Calculated properties

We ran r2SCAN on HSE06 geometries on Al on Si's site next to Al on Si's site in 4H-SiC (P63mc) (4H polytype, charge -1, spin 1/2, on the hexagonal site of Si and the hexagonal site of Si, about Cs symmetry, nucleus: C with 4 Si at 1.87 to 1.89 Å, 2.99 Å from the atom with the most spin, mean of 2 alike) (remark: in a test radical the isotropic part was over 25% off the all-electron value) and found that its carbon-13 contact hyperfine coupling is 3.20 MHz and its ¹³C anisotropic hyperfine parameter b (A∥ = a + 2b) is 2.68 MHz.
When a Sb substitutional in cubic C (Fd$\bar{3}$m, no. 227) (charge 0, spin 1/2, about C3v symmetry, nucleus: C with 4 C at 1.53 to 1.55 Å, 4.39 Å from the atom with the most spin, mean of 3 alike) is calculated with DD-PBE0 on HSE06 geometries (remark: the cell is far too small for this state), the carbon-13 contact hyperfine coupling is 39.5 MHz, the ¹³C anisotropic hyperfine parameter b (A∥ = a + 2b) is 0.46 MHz and the site spin magnetisation (Voronoi-cell integration) is 0.009 electrons.